Calculations on the first transition state in the aqueous cleavage of the Sn-O bond of Sn(CH3)2(OH)-OSn(OH)2CH3 (a cluster model of a tin-oxo resist) by HF with H3O⁺ (3 further explicit waters, etchant at 1 mol/L, its parts already together, a path on which the metal first binds the new group; at this point: Sn-F forms and H transfer) with B3LYP-D4/C-PCM yield a Sn-O distance (bond to the leaving group) of 2.177 Å, a magnitude of the imaginary frequency of 42 cm-1, a Sn-F distance (forming bond) of 2.909 Å and an angle between the forming bond and the bond to the leaving group of 68 degrees.